First-principles data

adsorbate-free rutile TiO2(110), reaction H2O → OH* + H* (dissociative adsorption), surface cell area 1.15 nm² / r2SCAN+rVV10 (remark: sensitive to the slab's thickness) / Bader partial charge of the reacting titanium atom at the transition state 2.38 e / Bader partial charge of the reacting hydrogen atom at the transition state 0.64 e
TiN(100) clean surface, reaction W(NtBu)2(NMe2)2 → W(NtBu)2(NMe2)* + NMe2* (dissociative adsorption), surface cell area 1.16 nm² / r2SCAN+rVV10 (remark: crowded by its periodic images) / Bader partial charge of the reacting titanium atom at the transition state 1.90 e / Bader partial charge of the reacting tungsten atom at the transition state 1.88 e / Bader partial charge of the reacting nitrogen atom at the transition state -1.20 e